GGA-PBE run on Cs2PtC2 (space group P-3m1), +3% uniaxial strain along [0001] (remark: doubtful) finished: hole effective mass mh* harmonically averaged over directions = 0.505 mₑ
GGA-PBE run on Ba2SrTi3O9 (space group P-3m1), -3% uniaxial deformation along [11-20], cell otherwise fixed (remark: doubtful) finished: hole effective mass mh* harmonically averaged over directions = 1.146 mₑ